compound & symmetry & case & functional & remark & result \\
\hline
Ti2SnO6 & C222, No. 21 & - & DFT-PBE & - & theoretical E_gap 3.6 eV \\
titanium monosilicide (TiSi) & Cmmm, No. 65 & - & DFT-r2SCAN & doubtful & average Fermi velocity 4.618 10⁵ m/s \\
Rb2Pd3Se4(010) slab & Fddd, No. 70 & 5.5 Å thin film & PET-OMAD-S (machine-learned potential) & - & surface energy σ 0.7 J/m² \\
TiCrC2 & R-3m, No. 166 & neutral chromium monovacancy (VCr), pure-element reservoirs, 28-atom supercell & PET-OMat-S (machine-learned potential) & - & defect formation enthalpy ΔH_f 4.4 eV \\